Simulation summary

formula & symmetry & case & functional & remark & result \\
\hline
costibite CoSbS & Pmn21 & -1% biaxial strain in the (100) plane & optB88-vdW & doubtful & density of states within about 0.2 eV of the Fermi level 0.151 states/eV per atom \\
ZrTiMo$_{2}$Si$_{4}$ & #25 & - & PBEsol & - & density of states within about 0.2 eV of the Fermi level 0.508 states/eV per atom \\
Au$_{3}$Bi & #59 & - & PBE & - & density of states within about 0.2 eV of the Fermi level 0.433 states/eV per atom \\
ScVSi2 & Pmc21 & +4.5% uniaxial strain along [001] & PBEsol & - & density of states within about 0.2 eV of the Fermi level 0.431 states/eV per atom; energy relative to the unstrained cell 12.28 meV/atom; uniaxial stress, positive in tension 5.722 GPa \\